Simulation summary

Calculations on the Sr-Zn-In compound Sr₂ZnIn (space group No. 123) with r²SCAN yield a reflectance dip wavelength of 670 nm and a dip reflectance of 58 %.

With HSE, we obtain for the uranium tin fluoride USn₂F₈ (space group No. 12) a calculated direct band gap of 3.54 eV.

With r²SCAN, we obtain for the titanium zinc silicide TiZn₂Si (space group No. 123) an avg. Bader charge (Ti) of 1.22 e, an avg. Bader charge (Zn) of -0.19 e and an avg. Bader charge (Si) of -0.85 e.

With r²SCAN, we obtain for the vanadium cobalt boride VCoB (space group No. 51) a B–B nearest-neighbor distance of 1.81 Å, a closest Co–B contact distance of 2.07 Å and a closest V–B contact distance of 2.22 Å.

Calculations on the strontium yttrium gold selenide SrYAuSe₃ (space group No. 63) with r2SCAN+rVV10 yield an energy above hull (E_hull) of 50 meV atom⁻¹, an E_coh of 4.73 eV/atom, a mass density of 6.75 g/cm^3 and a ΔEf with SOC of -1.691 eV/atom.

Calculations on the Pd-Ag-Sn compound Pd₂AgSn₈ (space group No. 12) with r²SCAN yield a density of states at the Fermi level with spin-orbit coupling of 0.41 per eV per atom.

Calculations on the Ag-Sn-Bi compound Ag₆SnBi (space group No. 187) with r²SCAN yield a ρλ product along the least favorable axis of 15.7 ×10⁻¹⁶ Ω m².

With r2SCAN shifted to the HSE06 gap, we obtain for the strontium bismuth hafnium oxide SrBi₂HfO₆ (space group No. 146) a real part of the refractive index at 589 nm with the electric field perpendicular to c of 2.31 and a nc(589 nm) of 2.25.